Computed values

We ran B3PW91 on ZnCd5S5Te (space group P3m1, No. 156) (remark: doubtful) and found that its calculated maximum gap around the Fermi energy is 0.981 eV.

We ran hybrid DFT (HSE06) on F substituting for O in Cs4RbCuO2Se (space group P4/mmm) (1 in 8) (remark: doubtful: the k-mesh, or the interpolation on it, may be too coarse) and found that its calculated maximum gap around the Fermi energy is 1.553 eV and its total magnetic moment per cell is 1 μB.